DFT results

[harmonic transition-state theory on rev-vdW-DF2] the reaction N2H4* → NH2NH* + H* on Ir(111) precovered with 2.9 PF3 per nm², 1.03 nm² cell (remark: this method missed its lab check on clean surfaces' barriers): log10 of the forward rate constant in s⁻¹ (200 °C) = 6.2, log10 of the forward rate constant in s⁻¹ (300 °C) = 7.3, log10 of the forward rate constant in s⁻¹ (400 °C) = 8.1, log10 of the backward rate constant in s⁻¹ (300 °C, per site at unit coverages) = 4.8
[harmonic transition-state theory on RPBE//rev-vdW-DF2] dissociation of adsorbed CCHC to adsorbed CHC and C on the Rh(111) surface with atomic nitrogen preadsorbed at a coverage of 6.0 nm⁻², cell cross-section 1.01 nm^2 (remark: the layer has a lower arrangement that the search missed): log10 of the forward rate constant in s⁻¹ (200 °C) = -2.5, log10 of the forward rate constant in s⁻¹ (300 °C) = 0.4, log10 of the forward rate constant in s⁻¹ (400 °C) = 2.4, log10 of the backward rate constant in s⁻¹ (300 °C, per site at unit coverages) = 5.9